DFT results

According to r²SCAN+rVV10//rev-vdW-DF2, the reaction CH2CNHCH2* → CH2CNHCH* + H* on Rh(111) (remark: the same calculation in rev-vdW-DF2 missed its lab check; the slab's lower magnetic state isn't used) has an activation barrier relative to the adsorbed reactant of 0.79 eV.

At the r²SCAN+rVV10//rev-vdW-DF2 level, the reaction Ru(dmbd)(CO)3* → Ru(CH3C(CH)C(CH2)CH3)(CO)3* + H* on Ru(0001) precovered with 7.5 O per nm² (1.59 nm² cell, dmbd: 2,3-dimethylbutadiene) (remark: the same calculation in rev-vdW-DF2 missed its lab check on clean surfaces' barriers; an adsorbed state may be short-lived) shows an activation barrier relative to the adsorbed reactant of 1.07 eV.

At the r²SCAN+rVV10//rev-vdW-DF2 level, CH<sub>3</sub>O* → HCHO* + H* on Si-terminated HfSi(210) (b < c < a) (remark: the same calculation in rev-vdW-DF2 missed its lab check) shows an activation barrier relative to the adsorbed reactant of 1.48 eV.

According to r²SCAN+rVV10//rev-vdW-DF2, the reaction cyclo[CH(SiI)CHCHCHCH]* → cyclo[CH(Si)CHCHCHCH]* + I* on Si-terminated MnP-type RhSi(011) (axes b < a < c) (remark: the same calculation in rev-vdW-DF2 missed its lab check; the saddle has no imaginary mode on a rigid slab) has an activation barrier relative to the adsorbed reactant of 0.50 eV.

At the RPBE//rev-vdW-DF2 level, the reaction Mo(PF)F2* → Mo(PF)F* + F* on Mo(110) shows an activation barrier relative to the adsorbed reactant of 0.37 eV.

According to RPBE//rev-vdW-DF2, the elementary step Co(CO)<sub>3</sub>* → Co(CO)<sub>2</sub>* + CO* on CoAl(110) with mixed Al/Co termination (remark: may include the slab's own magnetism; an earlier saddle may be higher) has an activation barrier relative to the adsorbed reactant of 0.24 eV.

According to optB88-vdW//rev-vdW-DF2, the reaction CO* → C* + O* on Si-terminated hexagonal MoSi2(10-11) (remark: the same calculation in rev-vdW-DF2 missed its lab check) has an activation barrier relative to the adsorbed reactant of 1.06 eV and an E<sub>a</sub>,app (from the gas-phase reactant) of -0.28 eV.

According to optB88-vdW//rev-vdW-DF2, the decomposition of CH<sub>3</sub>NCH* to CH<sub>3</sub>NC* and H* on the Sc/Si-terminated (010) surface of ScSi indexed with c < a < b (remark: the same calculation in rev-vdW-DF2 missed its lab check) has an activation barrier relative to the adsorbed reactant of 0.78 eV.

At the RPBE//rev-vdW-DF2 level, the splitting of Ta(CH<sub>3</sub>O)<sub>4</sub>* into Ta(CH<sub>3</sub>O)<sub>3</sub>* and CH<sub>3</sub>O* on the TaSi<sub>2</sub>(10-12) surface with silicon as the outermost layer shows an activation barrier relative to the adsorbed reactant of 1.16 eV.

At the RPBE//rev-vdW-DF2 level, decomposition of adsorbed CH<sub>3</sub>C to adsorbed CH<sub>3</sub> and adsorbed atomic carbon on Al-terminated RuAl(100) shows an activation barrier relative to the adsorbed reactant of 1.18 eV.

At the RPBE//rev-vdW-DF2 level, the reaction CH2NH* → CH2N* + H* on Al/Sc-terminated Al3Sc(111) shows an activation barrier relative to the adsorbed reactant of 1.39 eV and an E<sub>a</sub>,app (from the gas-phase reactant) of 0.09 eV.

According to RPBE//rev-vdW-DF2, SiCl<sub>2</sub>I<sub>2</sub>* → SiCl<sub>2</sub>I* + I* on Si-terminated TiSi(210) (b < c < a) (remark: an adsorbate has partly split; the barrier may be too low, as DFT didn't follow the whole path; it probably has a faster way to split; the top lies below the separated reactants or products) has an activation barrier relative to the adsorbed reactant of -0.02 eV.

According to optB88-vdW//rev-vdW-DF2, the reaction SiIOCH(CH2N(CH3)2)(CH3)* → dmap* + SiI* on Ni/Si-terminated NiSi(111) (dmap: 1-dimethylamino-2-propoxide) (remark: the same calculation in rev-vdW-DF2 missed its lab check; close to its periodic image, so may depend on the cell's size; the barrier may be too low, as DFT didn't follow the whole path) has an activation barrier relative to the adsorbed reactant of 0.12 eV.

At the optB88-vdW//rev-vdW-DF2 level, the cyclo[CH(SiI<sub>2</sub>)CHCHCHCH](a) → cyclo[CH(SiI)CHCHCHCH](a) + I(a) step on a NbSi<sub>2</sub>(10-12) slab with Si termination (remark: the same calculation in rev-vdW-DF2 missed its lab check; a bond is so stretched that an adsorbate may be little more than its pieces) shows an activation barrier relative to the adsorbed reactant of 0.15 eV.

At the RPBE//rev-vdW-DF2 level, formation of cyclo[C(O)CH<sub>2</sub>CHCHCHCHCH<sub>2</sub>CH]* and H* from cyclo[C(O)CH<sub>2</sub>CHCHCHCH<sub>2</sub>CH<sub>2</sub>CH]* on the Cu(111) facet shows an activation barrier relative to the adsorbed reactant of 0.87 eV.

According to r²SCAN+rVV10//rev-vdW-DF2, the reaction AlI* → Al* + I* on Al/Ni-terminated NiAl(110) precovered with 3.2 I per nm² (0.94 nm² surface supercell) (remark: the same calculation in rev-vdW-DF2 missed its lab check on clean surfaces' barriers; the barrier may be too high, as the path starts above the reactants' lowest state; an earlier saddle may be higher) has an activation barrier relative to the adsorbed reactant of 1.63 eV, an E<sub>a</sub> of the reverse step, with the products adsorbed apart as the reference of 0.99 eV and a coverage-induced shift of the transition-state energy from its clean-surface value, both relative to the gas phase of 0.62 eV.